First-principles data

* Na$_{2}$FeO$_{4}$ [Cmcm]: r2SCAN+U elastic constant (C11) 77.8 GPa, elastic constant (C12) 12.9 GPa, elastic constant (C13) 31.4 GPa, elastic constant (C22) 81.9 GPa, elastic constant (C23) 34.8 GPa, elastic constant (C33) 96.5 GPa
* Sc3RuRh2Si3 [Amm2]: r2SCAN formation energy -1.1 eV/atom
* Ti3S4 [Cmmm]: r2SCAN formation energy -1.6 eV/atom
* CsBaZnBr$_{5}$ [C2/c]: r2SCAN+rVV10 shifted to the HSE06 gap refractive index at 589 nm (nearly perpendicular to the bc plane) 1.72, refractive index at 589 nm (at 3° from c) 1.73, refractive index at 589 nm (along b) 1.74